First-principles data

Task: estimate the r2SCAN+U shifted to the HSE06 gap result for F₆I₂Tl₃U in No. 12.
Answer: computed absorption threshold measured from the band-gap energy 0.63 eV, photon energy hν at the 10 per micron onset of direct absorption 3.91 eV, direct optical absorption coefficient α at λ = 589 nm 0.14 per μm and theoretical maximum power conversion efficiency of a 0.5 μm thick solar cell from direct absorption 9.7 %

Q: What does r2SCAN give for Al₄CuRhSr₂ in No. 38?
A: The CIELAB lightness L* is 73, the a* is 12, the CIELAB b* is 3 and the colour coordinate C* (CIELAB) is 12.

Task: estimate the GW (G0W0@r2SCAN) result for Al₃BC in No. 194.
Answer: computed energy gap 1.08 eV

Task: estimate the r2SCAN result for FeNiP₄ in No. 10.
Answer: average QTAIM atomic volume of Fe 9.6 Å3, average QTAIM atomic volume of Ni 10.2 Å3 and average QTAIM atomic volume of P 14.9 Å3

Q: What does HSE06 give for InNa₃O₈V₂ in No. 12?
A: The computed smallest direct gap is 5.08 eV and the computed band-gap energy (incl. SOC) is 4.89 eV.

Task: estimate the r2SCAN result for Nb₃O₂₀TaV₄ in No. 6.
Answer: atomic volume 16.5 Å³ per atom

Q: What does r2SCAN+rVV10 give for K₂PuTe₄Zr in No. 10?
A: The formation energy from the elements is -1.30 eV atom⁻¹.

Task: estimate the r2SCAN result for O₄PRbSn in No. 11.
Answer: rubidium electric field gradient (V_zz) -3.14 ×10²¹ V/m², electric field gradient asymmetry η at the rubidium nucleus 0.83, magnitude of the Rb quadrupole coupling constant 10.1 MHz, highest nuclear quadrupole resonance frequency of rubidium 5.63 MHz, tin electric field gradient (V_zz) -26.6 ×10²¹ V/m² and electric field gradient asymmetry η at the tin nucleus 0.03

Q: What does HSE06 give for PbCu2(TeO3)2Cl2 in P21?
A: The computed energy gap is 3.33 eV.

Q: What does r2SCAN give for La₂Pt₄Sc₃ in No. 14?
A: The plasma frequency is 2.03 eV, the RMS Fermi velocity is 2.07 ×10⁵ m/s, the bulk resistivity × electron mean free path is 26.9 ×10⁻¹⁶ Ω m², the smallest principal plasma frequency is 1.55 eV, the maximum Drude plasma frequency is 2.65 eV and the ρλ product along the best axis is 16.5 ×10⁻¹⁶ Ω m².

Q: What does r2SCAN + spin-orbit coupling give for Y3HfCo8 in R3m?
A: The anisotropy constant K is 1.10 MJ/m³, the anisotropy energy E_ani is 0.15 meV per magnetic atom, the anisotropy field is 5.2 T, the magnetic hardness parameter √(K/(μ₀M_s²)) is 2.22, the theoretical maximum energy product is 56 kJ/m³ and the spin contribution to the magnetization is 0.53 T.

Q: What does r2SCAN+U give for CeI₆LiNa₂ in No. 146?
A: The saturation magnetisation μ_0M_s is 0.030 T.